formula & space group & case & functional & ¹³C Fermi contact term a [MHz] & dipolar part of the ¹³C hyperfine interaction, (A∥ − A_iso)/2 [MHz] & ∫(ρ↑ − ρ↓) dV over the atom's Voronoi cell [electrons] \\
\hline
cubic diamond (C) & - & Hg_{C} center, charge 0, spin 1, about C2v symmetry, nucleus: C with 4 C at 1.49 to 1.57 Å, 1.49 Å from the atom with the most spin, mean of 4 alike & PBEsol on HSE06 geometries & -6.66 & 0.77 & 0.008 \\
4H-SiC & P63mc & Mg on Si's site next to S on C's site, 4H polytype, charge +1, spin 1/2, on the quasi-cubic site of C and the quasi-cubic site of Si, about C1 symmetry, nucleus: C with 4 Si at 1.88 to 1.90 Å, 2.84 Å from the atom with the most spin & PBEsol on HSE06 geometries & 7.42 & 9.52 & 0.085 \\